Computed values

r2SCAN linear response, Monte Carlo gives FeCoIr2 in Pmma (transition: Néel) a T_N (linear response) of 1264 K.
r2SCAN+rVV10 predicts that HoLuS3 in R32 has an energy relative to the most stable decomposition products of 21 meV/atom.
r2SCAN gives Fe3CuSb12 in R-3 a density of 7.30 g cm⁻³, an energy relative to the most stable decomposition products of 47 meV/atom, a cohesion energy of 2.98 eV per atom and a density of states at the Fermi energy of 0.06 per eV per atom.
r2SCAN gives Y12Ru2Cu3Ag2 in Imm2 (no spin) a density of 5.79 g cm⁻³, a cohesion energy of 4.38 eV per atom and a density of states at the Fermi energy of 0.929 per eV per atom.